At the r²SCAN+rVV10 level, the reaction Si-Si + H2S → Si-SH + H-Si of one molecule with one Si-Si bond in a-Si:H with 10 at.% H (H12Si108 model) (at one 2.45 Å bond picked for a low product, with the attacked Si bonded to 1 H and 3 Si, and the leaving Si to 4 Si at angles of 109°, 119° and 122° to the bond, with the molecule beside it, before it reacts) (remark: a learned potential made the glass) shows a q_Bader(attacked Si) of 0.45 e, a Bader charge on the leaving Si atom of 0.04 e, a Bader effective charge of the S atom originating from the molecule of 0.05 e and a transferred-H Bader charge of -0.04 e. According to r²SCAN+rVV10, the reaction Si-O + H2 → Si-H + H-O of one molecule with one Si-O bond in Zn2SiO4 (amorphous) (at one 1.65 Å bond picked for a low product, with the attacked Si bonded to 4 O, and the leaving O to 1 Si and 2 Zn at angles of 91° and 111° to the bond, with the molecule beside it, before it reacts) (remark: a learned potential made the glass) has a q_Bader(attacked Si) of 3.22 e, a Bader charge on the leaving O atom of -1.46 e, a Bader charge on the attacking H atom of the molecule of -0.03 e and a transferred-H Bader charge of 0.03 e. According to r²SCAN+rVV10, the reaction Si-N + H2S → Si-SH + H-N of one molecule with one Si-N bond in SiOCN (amorphous, 11 at% H, model formula Si40O40N18C10H14) (at the TS, attacked Si[2O, 2N] on a representative 1.74 Å bond, leaving N[3Si] at 107° and 124° to the bond) (remark: the glass is a bond-switching model) has a q_Bader(attacked Si) of 3.05 e, a Bader charge on the leaving N atom of -2.13 e, a Bader effective charge of the S atom originating from the molecule of -0.53 e and a transferred-H Bader charge of 0.47 e.